{"formula": "Be3O4BBr", "sg": "#5", "xc": "r2SCAN+rVV10", "mean atomic volume [Å^3/atom]": 14}
{"formula": "Li2RbF3", "sg": "#62", "xc": "r²SCAN", "crystallographic density Dx [g/cm^3]": 3.15, "decomposition energy (negative if stable) [meV atom⁻¹]": 13, "cohesive energy [eV/atom]": 4.15}
{"formula": "NbSnS2", "sg": "#194", "xc": "r2SCAN+rVV10", "net spin moment [Bohr magnetons per atom]": 0.0}
{"formula": "V2MgH6", "sg": "#139", "xc": "HSE", "crystallographic density Dx [g/cm^3]": 3.41}